formula, symmetry, system, functional, remark, result, measured
HT-TiPtGe, -, -, DFT-r2SCAN, -, formation energy -0.84 eV/atom, -
double perovskite strontium yttrium ruthenate, -, -, a study of an altermagnet's splitting in HSE06 (with r2SCAN's k-mesh correction), -, mean altermagnetic splitting in HSE06 0.018 eV, -
cubic CsLiWO4 (lithium cesium tungstate), F-43m, -, DFT-HSE06, -, theoretical band gap 5.96 eV, -
orthorhombic SrLuAuTe3, Cmcm, -, r2SCAN+rVV10, -, volume 29.4 Å³/atom, -
hexagonal TiMnGe, P-62m, -, DFT-r2SCAN, -, largest atomic moment 3.38 μB; magnetisation 0.66 T; size of the spin polarisation at Fermi level 21 %; lead of parallel spins over the best other order 59 meV per magnetic atom, -
monoclinic Tl3ScF6, C2/m, nonmagnetic calculation, DFT-r2SCAN, -, theoretical least direct gap 4.61 eV, -
orthorhombic SrNdTi2O6, Pmn21, -, DFT-PBE, 4f levels left out, theoretical band gap 0.00 eV, -
hexagonal EuGaSi, P-6m2, -, DFT-r2SCAN, -, formation energy -0.64 eV/atom, -
tetragonal NiSi3P4, I-42m, -, DFT-HSE06, -, theoretical least direct gap 1.00 eV, -
trigonal LiSiBO4, P3121, -, DD-r2SCANH, -, excess of the least direct gap over the band gap by DD-r2SCANH 0.03 eV, -
monoclinic SrSO4 (strontium sulphate), P21/c, -, DFT-r2SCAN, -, theoretical band gap 6.86 eV, -
cubic Zr3Al, Pm-3m, -, DFT-r2SCAN, -, shear modulus 59 GPa; Young's modulus 149 GPa, Young's modulus = 135 GPa (L1_2)
monoclinic Li3V2O5, C2/c, -, r2SCAN+U, -, largest atomic moment 1.46 μB; magnetisation 0.00 T; lead of parallel spins over the best other order -23.9 meV per magnetic atom, -
KMgZr2F11, P1, -, DFT-r2SCAN, -, net magnetic moment 0.00 μB/atom, -
monoclinic LiUNbO6, P21/c, -, r2SCAN+U, -, formation energy -3.02 eV/atom, -
tetragonal Zr4Sb2H, I4/mmm, -, DFT-r2SCAN, -, shear modulus 36 GPa; Young's modulus 99 GPa, -
GdO, Fm-3m, -, DFT-PBE, -, net magnetic moment 0.00 μB/atom, -
rhombohedral CaVF6, R-3, -, r2SCAN+U, -, formation energy -3.50 eV/atom, -
trigonal Ba2ScTaS6, P-3m1, -, DFT-HSE06, -, theoretical least direct gap 0.59 eV, -
tetragonal LuAcO3, I4/mcm, -, DD-r2SCANH with spin-orbit coupling, -, excess of the least direct gap over the band gap by DD-r2SCANH 0.00 eV, -
BaOs2O6, C2/m, -, DFT-r2SCAN, -, formation energy -1.65 eV/atom, -
cubic Tl3TaTe4, I-43m, -, PBE0, -, theoretical band gap 2.67 eV, -
wolframite-type MnReO4, -, -, r2SCAN+rVV10, -, density 7.67 g/cm³; energy above competing phases 36 meV/atom; cohesive energy 5.67 eV/atom; states at Fermi level 0.31 per eV per atom, -
rhombohedral NaGd4As3S2, R-3m, -, r2SCAN+rVV10, the magnetic order is undecided, net magnetic moment 1.40 μB/atom, -